Calculated properties

| crystal | case | method | remark | ¹¹⁵In quadrupolar coupling constant C_Q [MHz] |
|---|---|---|---|---|
| amorphous In-Ga-Zn oxide (In:Ga:Zn = 10:1:1) | In atom (bonded to 6 O at 2.09 to 2.34 Å), defect-free, quenched sample 5 | HSE06 on r²SCAN geometries | such values missed their lab check, which had only other elements; a learned potential made the glass | -170 |
| amorphous In-Zn-O with In:Zn = 2:1 | In atom (bonded to 6 O; 3.99 Å from the defect) at an O vacancy (charge 0; the missing O was bonded to 1 In and 3 Zn; nearest metals Zn at 1.9 Å, In at 2.2 Å, Zn at 2.3 Å, Zn at 2.3 Å and In at 3.3 Å) | LAK on r²SCAN geometries | such values missed their lab check, which had only other elements; a learned potential made the glass; includes a lasting rearrangement of the glass | 213 |